BaPtP (space group P-6m2, hexagonal) / PBEsol / mean density of states in a window of roughly ±0.2 eV centred on EF 0.606 states/eV per atom / Fermi-surface average of vF 4.715 10⁵ m/s / free-carrier plasma energy averaged over all directions 4.553 eV / unscreened plasma energy in the basal plane 5.505 eV / intraband plasma energy for polarisation parallel to the c axis 1.258 eV / orientation-averaged ρλ product 16.36 10⁻¹⁶ Ω m²
Y3CuSi2Al3 (space group P-62m) / HSE06 / mean density of states in a window of roughly ±0.2 eV centred on EF 0.384 states/eV per atom
Ga3NAs2 (space group P3m1, trigonal), at a pressure of 1.5 GPa / PBEsol / mean density of states in a window of roughly ±0.2 eV centred on EF 0.095 states/eV per atom / free-carrier plasma energy averaged over all directions 1.671 eV / unscreened plasma energy in the basal plane 1.852 eV / intraband plasma energy for polarisation parallel to the c axis 1.233 eV / orientation-averaged ρλ product 82.56 10⁻¹⁶ Ω m² / ρλ figure of merit for basal-plane transport 68.98 10⁻¹⁶ Ω m²
NbS (space group Cm, monoclinic) / r2SCAN+rVV10 / mean density of states in a window of roughly ±0.2 eV centred on EF 0.242 states/eV per atom / Fermi-surface average of vF 2.363 10⁵ m/s
TaCr2 (space group Fd-3m, cubic), (111) biaxial strain, ε = +2.25% / PBEsol / mean density of states in a window of roughly ±0.2 eV centred on EF 1.011 states/eV per atom / E(ε) − E(0) 14.75 meV/atom / ⟨σ∥⟩ (tension positive) 7.762 GPa
Ta2WMoC4 (space group P3m1, trigonal), in the unit cell of Ta2WMoN4 / HSE06 / mean density of states in a window of roughly ±0.2 eV centred on EF 0.487 states/eV per atom
PtPdSe4 (space group C2/m, monoclinic), (100) biaxial strain, ε = +0.75% / r2SCAN+D3(BJ)-ATM / mean density of states in a window of roughly ±0.2 eV centred on EF 0.305 states/eV per atom / E(ε) − E(0) 1.219 meV/atom / ⟨σ∥⟩ (tension positive) 1.220 GPa
TbSH (space group P4/nmm, tetragonal) / PBEsol+U / mean density of states in a window of roughly ±0.2 eV centred on EF 1.807 states/eV per atom / spin polarization near the Fermi level -95.37 % / maximum spin magnetic moment on a single atom 5.822 Bohr magnetons
Cu3ZnGa2 (space group P4/mmm, tetragonal) / optB88-vdW / mean density of states in a window of roughly ±0.2 eV centred on EF 0.228 states/eV per atom
Ti3Cu2 (space group I4/mmm, tetragonal) / mBEEF / mean density of states in a window of roughly ±0.2 eV centred on EF 1.011 states/eV per atom
BaSr3Pd (space group Pm-3m) / LDA / mean density of states in a window of roughly ±0.2 eV centred on EF 0.770 states/eV per atom / Hill-averaged shear modulus GH 11.79 GPa / Young's modulus (Voigt–Reuss–Hill average) 30.18 GPa / elastic tensor component C11 43.58 GPa / elastic tensor component C12 12.47 GPa / elastic tensor component C44 9.79 GPa
Pd4AuSn (space group C2/m), -1.5% uniaxial strain along [001] / PBEsol / mean density of states in a window of roughly ±0.2 eV centred on EF 0.430 states/eV per atom / E(ε) − E(0) 1.573 meV/atom / uniaxial tensile stress (negative in compression) -2.179 GPa
ScAlRh2 (space group Fm-3m), on the lattice of ScZrRh2 / r2SCAN / mean density of states in a window of roughly ±0.2 eV centred on EF 0.220 states/eV per atom / Fermi-surface average of vF 4.432 10⁵ m/s
Mg3RhGa2 (space group Immm), +2% uniaxial strain along [100], other dimensions held / HSE06 (remark: doubtful: it relaxed to a cell whose proportions differ from the given one's by over 8%) / mean density of states in a window of roughly ±0.2 eV centred on EF 0.381 states/eV per atom / E(ε) − E(0) 2.571 meV/atom / uniaxial tensile stress (negative in compression) 1.810 GPa
ZnPt2Si2 (space group C2/m, monoclinic) / HSE06 / mean density of states in a window of roughly ±0.2 eV centred on EF 0.223 states/eV per atom
TaAu (space group P4/nmm, tetragonal), uniaxial [100] strain of +2.4%, laterally clamped / AM05 / mean density of states in a window of roughly ±0.2 eV centred on EF 0.773 states/eV per atom / Fermi-surface average of vF 5.081 10⁵ m/s
NbW2VC4 (space group Cmm2, orthorhombic) / r2SCAN+SOC / mean density of states in a window of roughly ±0.2 eV centred on EF 0.660 states/eV per atom
La3InS (space group Pm-3m) / SCAN / mean density of states in a window of roughly ±0.2 eV centred on EF 0.560 states/eV per atom
Sr2LuWO6 (space group C2/m), +4.5% shear strain between [100] and [010] / optB88-vdW / mean density of states in a window of roughly ±0.2 eV centred on EF 0.366 states/eV per atom / E(ε) − E(0) 3.760 meV/atom / shear component of the stress tensor 2.126 GPa
MgYSn2 (space group P4/mmm, tetragonal) / HSEsol (remark: doubtful: the k-mesh, or the interpolation on it, may be too coarse) / mean density of states in a window of roughly ±0.2 eV centred on EF 0.456 states/eV per atom / Fermi-surface average of vF 6.812 10⁵ m/s
Ag5Al (space group P4/mmm, tetragonal), uniaxially strained by -1.5% along [100] / LDA / mean density of states in a window of roughly ±0.2 eV centred on EF 0.279 states/eV per atom / E(ε) − E(0) 0.970 meV/atom / uniaxial tensile stress (negative in compression) -1.722 GPa
ZrNb2WP4 (space group Pmm2, orthorhombic), in the unit cell of TaNb2WP4 / r2SCAN / mean density of states in a window of roughly ±0.2 eV centred on EF 0.329 states/eV per atom
RuPdGaAl (space group F-43m, cubic) / r2SCAN+D3(BJ)-ATM / mean density of states in a window of roughly ±0.2 eV centred on EF 0.357 states/eV per atom / Fermi-surface average of vF 4.937 10⁵ m/s
Nb2BP (space group P63/mmc, hexagonal) / r2SCAN / mean density of states in a window of roughly ±0.2 eV centred on EF 0.264 states/eV per atom